Calculated properties

## a-InGaZnO<sub>4</sub> obtained at a quenching rate of 270 K ps⁻¹, Ga atom (bonded to 5 O at 1.87 to 2.04 Å), defect-free, melt-quenched sample 4
HSE06 on r2SCAN geometries results
remark: such values missed their lab check; a learned potential made the glass; the sign means little, as η is near 1
⁷¹Ga quadrupolar coupling constant C_Q: 10.3 MHz